First-principles data

compound, space group, system, functional, wire grid's extinction ratio at 225 nm [dB], wire grid's transmittance at 225 nm [%]
LiGaN, "P-3m1, trigonal", "gap: HSE06, wavelength: 225, period: 100, width: 30, height: 150", "Meep, on r2SCAN with the gap of HSE06", 29.2, 32